amorphous SiO2 (OSiMe3: 2.1 nm⁻², OH: 2.1 nm⁻²), O atom (in O3; bonded to O, and to Si of the surface) of reacted O3 (turned into CH3O3 (with CH3 from the slab, on Si)), adsorbate coverage of 0.69 per nm² | r2SCAN ΔSCF on r2SCAN+rVV10 geometries (remark: not checked against measurements; one small patch, and a learned potential made the glass; the surface is metastable, as it has a lower form; other products may be lower) | core-level O 1s binding-energy shift (relative to O bonded to O in gaseous O3): -4.24 eV | initial-state part of the O 1s shift (relative to O bonded to O in gaseous O3): -2.41 eV | final-state (screening) part of the O 1s shift (relative to O bonded to O in gaseous O3): -1.83 eV
gallium zinc oxide (amorphous, 1 Ga per 1 Zn), O atom (of a hydroxyl; neighbours Zn at 1.91 Å (which has 4 O), Zn at 1.99 Å (4 O), Ga at 2.35 Å (5 O); H at 0.993 Å; 0.99 Å from the defect) at interstitial H (charge +1; as a hydroxyl; nearest metals Zn at 2.2 Å, Zn at 2.5 Å, Ga at 2.7 Å, Zn at 2.7 Å and Ga at 2.8 Å) | HSE06 ΔSCF on r2SCAN geometries (remark: a learned potential made the glass; includes a lasting rearrangement of the glass; without the cell's charged background, about 0.2 eV higher per unit of positive charge) | core-level O 1s binding-energy shift (relative to its element's mean in the defect-free film): 1.05 eV
bare amorphous InGaZnO4, O atom (bonded to C, and to Zn of the surface) of intact adsorbed dicobalt hexacarbonyl tert-butylacetylene, coverage 0.86 per nm² | PBEsol ΔSCF on r2SCAN+rVV10 geometries (remark: not checked against measurements; one small patch, and a learned potential made the glass) | core-level O 1s binding-energy shift (relative to O bonded to C in gaseous CCTBA): 0.04 eV
amorphous In-Ga-Zn oxide (In:Ga:Zn = 1:4:1), O atom (neighbours Ga at 1.81 Å (which has 4 O), Zn at 1.98 Å (4 O), In at 2.08 Å (5 O)), defect-free, quenched sample 4 | LAK ΔSCF on r2SCAN geometries (remark: not checked against measurements; a learned potential made the glass) | core-level O 1s binding-energy shift (relative to its element's mean in the defect-free film): -0.09 eV
non-crystalline HfO2 layer over a non-crystalline InGaZnO4 underlayer, O atom (bonded to 3 Hf at 2.00 to 2.28 Å; 2.4 Å from the defect's centre; 4.5 Å into the amorphous HfO2 from the interface) at an O vacancy (charge +2; 3.7 Å into the amorphous HfO2 from the interface) in a stack | PBEsol ΔSCF on HSE06 geometries (remark: atoms' shifts narrowly missed their lab check; one small model of the interface; includes a wider rearrangement of the stack) | core-level O 1s binding-energy shift (relative to the same atom without the defect): 0.61 eV | initial-state part of the O 1s shift (relative to the same atom without the defect): 0.55 eV | final-state (screening) part of the O 1s shift (relative to the same atom without the defect): 0.06 eV
non-crystalline ZrO2 layer over a non-crystalline Al2O3 underlayer, O atom (bonded to 3 Zr at 2.02 to 2.28 Å; 4.1 Å from the defect's centre; 5.0 Å into the amorphous ZrO2 from the other interface) at interstitial H (charge -1; 5.2 Å into the amorphous ZrO2 from the interface) in a stack | HSE06 ΔSCF (remark: atoms' shifts narrowly missed their lab check; one small model of the interface; includes a wider rearrangement of the stack) | core-level O 1s binding-energy shift (relative to the mean line inside the amorphous ZrO2 without the defect): -0.25 eV
amorphous indium gallium zinc oxide with an atomic ratio of In:Ga:Zn = 2:3:1, hydroxyl's O at interstitial H (charge +1) | LAK ΔSCF on r2SCAN geometries (remark: a learned potential made the glass; without the cell's charged background, about 0.2 eV higher per unit of positive charge; some sites aren't minima in HSE06; some sites include a lasting rearrangement of the glass) | core-level O 1s binding-energy shift (relative to its element's mean in the defect-free film, mean over the 9 sites where it's bonded to 1 In and 1 Ga): 1.49 eV | core-level O 1s binding-energy shift (relative to its element's mean in the defect-free film, mean over the 3 sites where it's bonded to 1 In and 2 Ga): 1.66 eV | core-level O 1s binding-energy shift (relative to its element's mean in the defect-free film, mean over the 4 sites where it's bonded to 1 In, 1 Ga and 1 Zn): 1.40 eV
monoclinic HfO2(010) between TiN(001) electrodes, O atom (bonded to 1 Al at 1.77 Å, 1 Hf at 1.99 Å and 1 Ti at 2.04 Å; bonded to the added Al; 2.0 Å into the monoclinic HfO2(010) from the electrode's outer plane) at Al on Hf's site (3.3 Å into the monoclinic HfO2(010) from the electrode's outer plane) in a stack | PBEsol ΔSCF on r2SCAN geometries (remark: atoms' shifts narrowly missed their lab check; one small model of the interface; the stack has a lower, rebuilt form; the shift's zero is unsure by a few tenths of an eV) | core-level O 1s binding-energy shift (relative to the mean line 3 to 5.5 Å from the metal in the monoclinic HfO2(010) without the defect): -0.55 eV | initial-state part of the O 1s shift (relative to the mean line 3 to 5.5 Å from the metal in the monoclinic HfO2(010) without the defect): -0.58 eV | final-state (screening) part of the O 1s shift (relative to the mean line 3 to 5.5 Å from the metal in the monoclinic HfO2(010) without the defect): 0.03 eV